According to transition-state theory on optB88-vdW//r²SCAN+rVV10, tricarbonyl(trimethylenemethane)ruthenium adsorbed on a full inhibitor layer of 2,2,6,6-tetramethyl-3,5-heptanedione (enol) (bound by Hthd + OH* → C11H19O2* + H2O; 1.4 per nm²) on amorphous SiO2 with 4.1×10¹⁴ OH/cm² (lateral cell area 1.45 nm², under 10 Pa of gas) (remark: not checked against measurements; one patch of a glass that a learned potential made; the reference layer relaxed to a lower form; the slab has a lower form; with estimated vibrations) has a log10(θ) at adsorption-desorption equilibrium for the intact molecule, 250 °C, reactions ignored of -7.2.